DFT results

monoclinic FeNi₅ (C2/m, no. 12)
functional: r2SCAN meta-GGA
ρ: 9.01 g cm⁻³
decomposition energy ΔE_d (compound minus competing phases): 41 meV/atom
energy of cohesion: 4.70 eV atom⁻¹
total density of states (TDOS) at E_F: 0.87 per eV per atom

W11Al4 (P42/mnm)
functional: r2SCAN meta-GGA
net magnetic moment μ: 0.00 μB/atom